crystal  case  method  remark  result
Cl on O's site in amorphous In2O3  at an O site originally bonded to In at 2.10 Å, In at 2.18 Å, In at 2.21 Å, In at 2.22 Å  HSE06  a learned potential made the glass; not checked against measurements; one site in one model; includes a lasting rearrangement of the glass  reaction energy for filling the oxygen vacancy with ½Cl2 (charge state +2 → +1, Fermi level at the CBM, negative if favorable) -0.92 eV
O-site F in amorphous Ga-Zn mixed oxide ([Ga]:[Zn] = 5:1)  site average  HSE06 (relaxed in HSE06)  a learned potential made the glass; not checked against measurements; the sites that gave a value needn't be typical  reaction energy for filling the oxygen vacancy with ½F2 (charge state 0 → +1, Fermi level at the CBM, negative if favorable) -3.61 eV; reaction energy for filling the oxygen vacancy with ½F2 (charge state +2 → +1, Fermi level at the CBM, negative if favorable) -5.19 eV